According to hybrid DFT (HSE06), the complex formed by substitutional titanium on the gallium site and substitutional lithium on the gallium site in β-gallium oxide (net charge +2, spin state S = 3/2, lattice sites: Ga (4 × O, d$_{avg}$ = 1.84 Å) and Ga (6 × O, d$_{avg}$ = 2.00 Å), symmetry ~Cs) (remark: the ground state is unsure) has a net spin on all the Ga atoms of -0.06 electrons, a net spin on all the Li atoms of -0.01 electrons, a net spin on all the O atoms of 3.06 electrons and a net spin on all the Ti atoms of 0.00 electrons.